zinc-blende ZnTe, tungsten on the zinc site, 1 in 16 by vdW-DF3-opt2 (remark: doubtful) => computed largest E_g near the Fermi energy 1.060 eV; vs measured: undoped ZnTe (F-43m): band gap 2.28 eV (298 K)